CuNbO$_{3}$ (P-1) by BEEF-vdW (remark: doubtful) -> harmonic average of the effective mass of holes over crystal directions 1.551 m₀
SnWMoS$_{6}$ (Cm) by rev-vdW-DF2 (remark: doubtful) -> harmonic average of the effective mass of holes over crystal directions 1.300 m₀
Ba$_{2}$Sr$_{3}$Ta$_{4}$O$_{15}$ (P3m1) by DFT-r2SCAN -> harmonic average of the effective mass of holes over crystal directions 1.553 m₀
BeZnGe2N4 (Ama2) by DFT-r2SCAN -> harmonic average of the effective mass of holes over crystal directions 1.272 m₀
Cs$_{4}$Au$_{2}$Cu$_{2}$TeSe$_{2}$S (P1) by DFT-PBEsol (remark: doubtful: it relaxed to a cell whose proportions differ from the given one's by over 8%) -> harmonic average of the effective mass of holes over crystal directions 0.424 m₀, VRH shear modulus G 5.66 GPa, E$_{Hill}$ 15.09 GPa, maximum zone-centre vibrational frequency of the computational cell 381.0 1/cm, Cs$_{2}$AuCuTeSe–Cs$_{2}$AuCuSeS mixing energy (Cm endmembers as reference) 3.473 meV/atom, Poisson's ratio from the Hill-averaged bulk and shear moduli 0.333
KAg$_{2}$VO$_{4}$ (I-42m) by mBEEF -> harmonic average of the effective mass of holes over crystal directions 1.266 m₀
CdZn$_{4}$Se$_{4}$Te (Imm2) by HSEsol (remark: doubtful) -> harmonic average of the effective mass of holes over crystal directions 0.541 m₀
La$_{4}$Al$_{3}$GaO$_{12}$ (P-1) by DFT-PBEsol (remark: doubtful) -> harmonic average of the effective mass of holes over crystal directions 1.552 m₀
KCuC2 (P4/mmm) by MS2 -> harmonic average of the effective mass of holes over crystal directions 1.102 m₀
Bi$_{5}$SbS$_{4}$Te$_{5}$ (Cm), isolated sheet, 2L by SG4 (remark: doubtful) -> harmonic average of the effective mass of holes over crystal directions 1.363 m₀
GeBi$_{2}$Se$_{4}$ (R-3m) by TASK -> harmonic average of the effective mass of holes over crystal directions 0.281 m₀
Cs$_{2}$I$_{3}$BrF$_{2}$ (I4mm) by DFT-r2SCAN -> harmonic average of the effective mass of holes over crystal directions 1.488 m₀, CsI$_{2}$F–CsBr$_{2}$F mixing energy (P4/mmm endmembers as reference) -24.39 meV/atom
NaCu3ZrSe2S2 (Cmm2) by DFT-PBEsol -> harmonic average of the effective mass of holes over crystal directions 0.937 m₀
Hf2SnS5Se (Cm) by rev-vdW-DF2 -> harmonic average of the effective mass of holes over crystal directions 0.574 m₀, Hf$_{3}$S$_{5}$Se–Sn$_{3}$S$_{5}$Se mixing energy (Cm endmembers as reference) 20.53 meV/atom
BeAg2Cl4 (I-42m) by GFN1-xTB (tight binding) -> harmonic average of the effective mass of holes over crystal directions 2.902 m₀, VRH shear modulus G 4.35 GPa, E$_{Hill}$ 12.38 GPa, single-crystal elastic constant C11 29.30 GPa, single-crystal elastic constant C12 23.88 GPa, single-crystal elastic constant C13 25.23 GPa
ScIn$_{2}$AlN$_{4}$ (I-4) by DFT-r2SCAN (remark: doubtful) -> harmonic average of the effective mass of holes over crystal directions 3.770 m₀
ordered Ga$_{0.8}$Al$_{0.2}$As (Cm) by DFT (LDA) -> harmonic average of the effective mass of holes over crystal directions 0.088 m₀
ordered KI$_{0.75}$Cl$_{0.25}$ (Pm-3m) by AM05 -> harmonic average of the effective mass of holes over crystal directions 1.162 m₀, VRH shear modulus G 6.26 GPa, E$_{Hill}$ 15.81 GPa, maximum zone-centre vibrational frequency of the computational cell 115.6 1/cm, KCl–KI mixing energy (Fm-3m endmembers as reference) 31.13 meV/atom, Poisson's ratio from the Hill-averaged bulk and shear moduli 0.263
Sb$_{4}$Te$_{3}$SeBr$_{4}$ (P3m1) by DFT (LDA) -> harmonic average of the effective mass of holes over crystal directions 0.644 m₀, VRH shear modulus G 16.75 GPa, E$_{Hill}$ 42.33 GPa, single-crystal elastic constant C11 65.47 GPa, single-crystal elastic constant C12 19.11 GPa, single-crystal elastic constant C13 18.27 GPa
In$_{2}$SnTeO$_{8}$ (Cmmm) by DFT-r2SCAN -> harmonic average of the effective mass of holes over crystal directions 1.565 m₀
CsAlTe$_{2}$ (C2/c) by MS0 -> harmonic average of the effective mass of holes over crystal directions 1.054 m₀
SrIn$_{2}$SnO$_{6}$ (R-3) by DFT-r2SCAN (remark: doubtful) -> harmonic average of the effective mass of holes over crystal directions 2.311 m₀
MgV$_{2}$Cl$_{6}$ (C2/m) by DFT-r2SCAN (remark: not the ground state; doubtful) -> harmonic average of the effective mass of holes over crystal directions 5.510 m₀
Y$_{2}$CdMgAs$_{2}$O$_{2}$ (P-4m2) by DFT-PBEsol -> harmonic average of the effective mass of holes over crystal directions 0.398 m₀
monoclinic ZnSnGeO₅ (C2/c) by DFT-PBEsol (remark: doubtful) -> harmonic average of the effective mass of holes over crystal directions 1.541 m₀
KRhSe$_{2}$ (P-3m1) by LAK -> harmonic average of the effective mass of holes over crystal directions 1.485 m₀
Sc$_{5}$CuS$_{8}$ (F-43m) by DFT-r2SCAN -> harmonic average of the effective mass of holes over crystal directions 1.243 m₀
Ba$_{2}$SrCaSe$_{3}$S (P1) by DFT-PBEsol -> harmonic average of the effective mass of holes over crystal directions 0.463 m₀
InAlGaP$_{2}$As (C2) by DFT-PBEsol -> harmonic average of the effective mass of holes over crystal directions 0.198 m₀, VRH shear modulus G 39.20 GPa, E$_{Hill}$ 99.98 GPa, maximum zone-centre vibrational frequency of the computational cell 404.6 1/cm, InAl$_{2}$P$_{2}$As–InGa$_{2}$P$_{2}$As mixing energy (Imm2 endmembers as reference) 1.915 meV/atom, Poisson's ratio from the Hill-averaged bulk and shear moduli 0.275
Al$_{3}$BAs$_{2}$P$_{2}$ (Cm) by mBJ -> harmonic average of the effective mass of holes over crystal directions 0.346 m₀
silver metaborate (AgBO$_{2}$) (C2/c) by r2SCAN-L -> harmonic average of the effective mass of holes over crystal directions 1.740 m₀
MgGaAlS$_{3}$Se (P1) by DFT-PBEsol (remark: doubtful) -> harmonic average of the effective mass of holes over crystal directions 1.282 m₀